Computed values

At the DD-PBE0 on HSE06 geometries level, Sc on Hf's site next to Si on Hf's site in HfZrO4 (Pc) (polar orthorhombic phase, Hf and Zr in alternate (001) planes, charge 0, spin 1/2, about C1 symmetry) (remark: a lower, rearranged state exists) shows a sum of Hf atomic spin populations of 0.00 electrons, a sum of O atomic spin populations of 1.02 electrons, a sum of Sc atomic spin populations of 0.00 electrons, a sum of Si atomic spin populations of -0.01 electrons and a sum of Zr atomic spin populations of -0.01 electrons.

According to r2SCAN on HSE06 geometries, the P–Ti complex (P_Si–Ti_Hf) in hafnon (hafnium silicate) (charge state -1, S = 1, approximately Cs symmetry) has a sum of Hf atomic spin populations of 0.06 electrons, a sum of O atomic spin populations of 0.22 electrons, a sum of P atomic spin populations of 0.00 electrons, a sum of Si atomic spin populations of 0.02 electrons and a sum of Ti atomic spin populations of 1.69 electrons.

According to DD-PBE0 on HSE06 geometries, a substitutional Ti impurity at the Hf site (Ti_Hf) in o-hafnium oxide (Pca21) (charge state -2, total spin 1, approximate point group C1) (remark: the electron may be partly the host's own) has a sum of Hf atomic spin populations of 0.10 electrons, a sum of O atomic spin populations of 0.26 electrons and a sum of Ti atomic spin populations of 1.64 electrons.

According to HSE06, the Hf–Hf complex (Hf_Si–Hf_Si) in beta-silicon nitride (spin-1/2 center with charge -1 and roughly C1 symmetry) has a sum of Hf atomic spin populations of 0.57 electrons, a sum of N atomic spin populations of 0.29 electrons and a sum of Si atomic spin populations of 0.14 electrons.